Computed values

Crystal & System & Functional & Remark & Result \\
\hline
Al$_2$O$_3$ & recoiling O atom, corundum structure, PKA coordinated by 4 Al, 190-atom supercell at 0 K, recoil direction [-0.57 1 -0.43 -0.25], 48° from the direction to a bonded neighbor, impact parameter 1.1 Å with the O atom 4.5 Å ahead & r2SCAN molecular dynamics & - & farthest excursion of the struck atom (after a recoil of 32.6 eV) 4.47 Å; farthest excursion of the struck atom (after a recoil of 35.7 eV) 4.75 Å \\
amorphous SiO2 with 4.1 OH per nm² & Mo(CO)6 adsorbed on a full inhibitor layer of 1,2,4-triazole (bound by triazole + OH* → C2H2N3* + H2O; 3.4 per nm²), less one molecule per cell,, 1.45 nm² cell, gas at 10 Pa & transition-state theory on HSE06-D3(BJ)//r2SCAN+rVV10 & not checked against measurements; one patch of a glass that a learned potential made; the slab has a lower form; with estimated vibrations & log10 of the equilibrium fractional coverage by the intact molecule, ignoring reactions (250 °C) -6.3 \\